Calculated properties

K3PuNb2O9 (space group P-3m1) by r2SCAN+U → shortest Nb–O bond length 1.99 Å, shortest Pu–O bond length 2.13 Å, shortest K–O bond length 2.87 Å
monoclinic CsF7Sb2 (space group C2/c, no. 15) by r2SCAN → shortest Sb–F bond length 1.96 Å, shortest Cs–F bond length 3.13 Å
tetragonal Br5CdCs3 (space group I4/mcm, no. 140) by r2SCAN+rVV10 → shortest Cd–Br bond length 2.59 Å, shortest Cs–Br bond length 3.50 Å
orthorhombic AlBaGa2Ge (space group Imm2, no. 44) by r2SCAN → shortest Ga–Ga bond length 2.63 Å, shortest Ga–Ge bond length 2.64 Å, shortest Al–Ge bond length 2.66 Å, shortest Ba–Ga bond length 3.46 Å
PtBr2Cl6 (space group C2/c) by r2SCAN+rVV10 → shortest Pt–Cl bond length 2.28 Å, shortest Br–Cl bond length 2.35 Å
tetragonal As4Cu3La2Ni (space group P-4m2, no. 115) by r2SCAN → shortest Cu–As bond length 2.41 Å, shortest Ni–As bond length 2.48 Å, shortest La–Ni bond length 3.18 Å
orthorhombic C4CuSc6 (space group Cmcm, no. 63) by r2SCAN → shortest Sc–C bond length 2.18 Å, shortest Sc–Cu bond length 2.73 Å
orthorhombic Fe2Ni3Pd3 (space group Pmmm, no. 47) by r2SCAN → shortest Fe–Ni bond length 2.55 Å, shortest Ni–Pd bond length 2.56 Å
orthorhombic CaRu2 (space group Cmcm, no. 63) by r2SCAN → shortest Ru–Ru bond length 2.46 Å, shortest Ca–Ru bond length 3.06 Å
orthorhombic AlLa6Zn2 (space group Immm, no. 71) by r2SCAN → shortest Zn–Zn bond length 2.57 Å, shortest La–Zn bond length 3.08 Å, shortest La–Al bond length 3.30 Å
trigonal Al2Hf2NiPd3 (space group P3m1, no. 156) by r2SCAN → shortest Ni–Al bond length 2.50 Å, shortest Pd–Al bond length 2.55 Å, shortest Hf–Pd bond length 2.74 Å, shortest Hf–Ni bond length 2.75 Å
monoclinic C2H10AlN (space group P2_1/c, no. 14) by r2SCAN+rVV10 → shortest N–H bond length 1.03 Å, shortest H–C bond length 1.09 Å, shortest H–Al bond length 1.61 Å
orthorhombic B4CeRe (space group Pbam, no. 55) by r2SCAN → shortest B–B bond length 1.71 Å, shortest Re–B bond length 2.32 Å, shortest Ce–B bond length 2.71 Å
trigonal AcLi2RbSb2 (space group P-3m1, no. 164) by r2SCAN+rVV10 → shortest Li–Sb bond length 2.80 Å, shortest Ac–Sb bond length 3.43 Å, shortest Rb–Li bond length 3.69 Å
Sc6MgNi5 (space group Cmmm) by r2SCAN → shortest Sc–Ni bond length 2.67 Å, shortest Sc–Mg bond length 2.85 Å
triclinic Br6CsCuY (space group P1, no. 1) by r2SCAN+U+rVV10 → shortest Cu–Br bond length 2.45 Å, shortest Y–Br bond length 2.68 Å, shortest Cs–Br bond length 3.64 Å
monoclinic AuSb2Se (space group C2/m, no. 12) by r2SCAN → shortest Au–Sb bond length 2.81 Å, shortest Sb–Se bond length 2.99 Å
tetragonal AgAt4Ga (space group I-4, no. 82) by r2SCAN+rVV10 → shortest Ga–At bond length 2.67 Å, shortest Ag–At bond length 2.90 Å
hexagonal Sn3Sr2Zn6 (space group P-62m, no. 189) by r2SCAN → shortest Zn–Zn bond length 2.49 Å, shortest Zn–Sn bond length 2.69 Å, shortest Sr–Sn bond length 3.42 Å
rhombohedral Na6O6Po (space group R-3, no. 148) by r2SCAN → shortest Po–O bond length 2.08 Å, shortest Na–O bond length 2.29 Å
orthorhombic BaN4ZnZr2 (space group Cmcm, no. 63) by r2SCAN → shortest Zn–N bond length 1.97 Å, shortest Zr–N bond length 2.12 Å, shortest Ba–N bond length 2.66 Å
orthorhombic Br5CuMgNa2 (space group Cmc2_1, no. 36) by r2SCAN+rVV10 → shortest Cu–Br bond length 2.36 Å, shortest Mg–Br bond length 2.62 Å, shortest Na–Br bond length 2.94 Å
monoclinic BaBi2Ga (space group C2/c, no. 15) by r2SCAN+rVV10 → shortest Ga–Bi bond length 2.78 Å, shortest Ba–Ga bond length 3.57 Å
trigonal Ni3P2Se8 (space group P-3m1, no. 164) by r2SCAN+rVV10 → shortest P–Se bond length 2.09 Å, shortest Ni–Se bond length 2.34 Å